Calculated properties

Crystal, Case, Theory, Remark, "Energy difference from the polar Pca2_1 film, E − E_film(Pca2_1) [meV per formula unit]"
"tetragonal (P42/nmc) phase of ZrO₂ doped with Sc on 12.5% of cation sites, with 3.12% of the O sites vacant for charge compensation", "coherent with the (001) plane of the polar phase at +2% biaxial strain, in its own most stable orientation, one SQS supercell (Zr₂₈Sc₄O₆₂)", LDA, "the same calculation in r2SCAN+rVV10 missed its lab check; the polar phase is strongly distorted; the tetragonal cell is distorted, and is tetragonal only on average", -25.7
"O-deficient, N-doped tetragonal HfO₂ (P42/nmc) with 3.12% N on anion sites and 1.56% compensating vacancies on O sites", "in its most stable orientation for a coherent match to the (001) plane of the polar polymorph under 0% biaxial strain, Hf₃₂O₆₁N₂ supercell", LDA, "the same calculation in r2SCAN+rVV10 missed its lab check; the tetragonal cell is distorted, and is tetragonal only on average", 54.7
tetragonal P42/nmc phase of ZrO₂ with 3.12% of the O sublattice left vacant without charge compensation, "in its most stable orientation for a coherent match to the (111) plane of the polar polymorph under 0% biaxial strain, Zr₃₂O₆₂ supercell", LDA, the same calculation in r2SCAN+rVV10 missed its lab check, 6.0
antipolar orthorhombic (Pbca) Hf0.5Zr0.5O2, "clamped to the polar phase's (101) plane at -1% biaxial strain, in its own lowest orientation, one quasi-random Hf16Zr16O64 cell", LDA, not checked against measurements, -19.8